initially clean Al(100) surface with O at a coverage of 0.8 × 10¹⁴ cm⁻², recoil ejection of O from the surface, kick along the outward normal to the O atom, which has 3 O-Al bonds to the surface and is outermost, 1.27 nm² cell at 0 K by DFT-r2SCAN → average O-Al bond length to the surface before the kick 1.86 Å, pre-recoil Bader charge QB of the O that receives the kick -1.76 e, mean Bader charge on the bonded Al neighbors before the kick 0.70 e
reconstructed F-terminated a-Al2O3 surface, recoil ejection of O from the surface, kick along the outward normal to the O atom, which has 3 O-Al bonds to the surface and lies 1.41 Å below the highest atom, 1.11 nm² cell at 0 K by DFT-r2SCAN (remark: a learned potential made the glass) → average O-Al bond length to the surface before the kick 1.80 Å, pre-recoil Bader charge QB of the O that receives the kick -1.65 e, mean Bader charge on the bonded Al neighbors before the kick 2.49 e